{"formula": "Nb5Cu3", "sg": "P4/mmm", "xc": "PET-OMAD-S (machine-learned potential)", "shear modulus (Hill average) [GPa]": 33.19, "Young's modulus (Hill average) [GPa]": 93.30, "elastic constant C11 [GPa]": 248.3, "elastic constant C12 [GPa]": 127.1, "elastic constant C13 [GPa]": 116.8, "elastic constant C33 [GPa]": 263.1}
{"formula": "Co11Ir", "sg": "P-62m", "xc": "PBEsol", "energy of formation [eV/atom]": 0.0}
{"formula": "C2H6Cd", "sg": "P21/c", "case": "at 4 GPa", "xc": "rVV10", "calculated band gap [eV]": 3.6}
{"formula": "Ag2CdGeSe3Te", "sg": "Cm", "xc": "GW (G₀W₀@r2SCAN)", "calculated band gap [eV]": 0.6}
{"formula": "tantalum hemicarbide", "sg": "Pnma", "xc": "r²SCAN", "density of states within about 0.4 eV of the Fermi level [states/eV per atom]": 0.223}
{"formula": "MgHF", "sg": "I41md", "xc": "HSE06", "energy of formation [eV/atom]": -1.9}
{"formula": "Sc4Te3Se", "sg": "Cmmm", "case": "Imma order with 42% unlike pairs", "xc": "PET-MAD-S 1.6 (machine-learned potential)", "energy of formation [eV/atom]": -1.4}
{"formula": "NbO8SbSc2", "sg": "Cmmm", "xc": "PBEsol", "mean electron mass [m_e]": 0.70}